Computed values

1. KCuTe (space group Cmcm): DFT (PBE) calculated energy gap 1.7 eV
2. TiF2 (space group P42/mnm): r2SCAN+U calculated energy gap 1.8 eV
3. monoclinic sodium hydrogen sulfate (space group Cc): hybrid DFT (HSE06) calculated energy gap 7.8 eV
4. tetragonal TlBa2O3Br (space group P4/nmm): G0W0 with spin-orbit coupling calculated energy gap 1.1 eV